Q: What does r²SCAN give for cubic Ba$_{6}$In$_{2}$O (space group Fm$\bar{3}$m)?
A: The ω$_{p}$ is 2.01 eV, the Fermi velocity v$_{F}$ (rms) is 2.36 ×10⁵ m/s, the ρλ is 30.8 ×10⁻¹⁶ Ω m² and the charge-current spin polarization P$_{j}$ is 37 %.

Task: estimate the r²SCAN result for orthorhombic ZrMn$_{4}$B$_{2}$ (space group Cmmm).
Answer: zz component of the Zr electric-field-gradient tensor in its principal axis system -3.82 ×10²¹ V/m², EFG asymmetry parameter η at the Zr site 0.04, magnitude of the Zr quadrupole coupling constant 16.3 MHz, highest Zr NQR frequency 4.87 MHz, zz component of the B electric-field-gradient tensor in its principal axis system -0.26 ×10²¹ V/m² and EFG asymmetry parameter η at the B site 0.27

Task: estimate the r2SCAN+rVV10 result for triclinic C$_{12}$H$_{15}$N$_{3}$O (space group P$\bar{1}$).
Answer: volume per atom 8.6 A^3/atom

Task: estimate the r²SCAN result for orthorhombic TaCo$_{3}$Zn$_{2}$ (space group Cmmm).
Answer: C$_{11}$ 335 GPa, C$_{12}$ 58.7 GPa, C$_{13}$ 114 GPa, C$_{22}$ 323 GPa, C$_{23}$ 119 GPa and C$_{33}$ 266 GPa

Q: What does r²SCAN give for monoclinic AgCrTiS$_{4}$ (space group P2)?
A: The VB1–VB2 splitting in the spin channel of the VBM is 0.17 eV.

Task: estimate the r²SCAN result for monoclinic Zr$_{3}$Ru$_{2}$Ga$_{4}$ (space group C2/m).
Answer: average Zr Bader charge 1.51 e, average Ru Bader charge -1.12 e and average Ga Bader charge -0.57 e

Task: estimate the r²SCAN result for Ca2Au6Ga (space group P-3m1).
Answer: reflectivity at 450 nm 67 %, reflectivity at 550 nm 72 %, reflectivity at 633 nm 76 % and reflectivity at 650 nm 76 %

Task: estimate the r²SCAN result for orthorhombic Sr$_{4}$Ca$_{3}$Sn$_{3}$N$_{2}$ (space group Cmmm).
Answer: absorption cross section per unit volume of a small sphere in water from 400 to 700 nm 14 μm²/μm³ and absorption cross section per unit volume of a small sphere in water from 700 to 1350 nm 4.3 μm²/μm³